## Pb4BaS5 in Immm
PBEsol results
volume: 26.9 Å³ per atom

## CaSr2Br6 in C2/m, +1.5% uniaxial strain along [001]
PBEsol+D3(BJ) results
volume: 31.8 Å³ per atom